- Ag6Sn5 [C2/m], neutral Sn vacancy (4-fold site), 33-atom cell: DFT-HSE06 N(E) within ~0.4 eV of EF 0.307 states/eV per atom
- Sr₂AuCu [P2₁/m]: BEEF-vdW N(E) within ~0.4 eV of EF 0.531 states/eV per atom
- Au7Al5 [C2/m], Si substituting for Al (12-fold site), 1 in 15: DFT-r2SCAN N(E) within ~0.4 eV of EF 0.261 states/eV per atom
- Ta₂Ru₃Co₃ [P4̄m2], substitutional Nb impurity at the Ta site (NbTa) (next to 8 Co and 4 Ru), 1/8 substitution: EV93 N(E) within ~0.4 eV of EF 1.122 states/eV per atom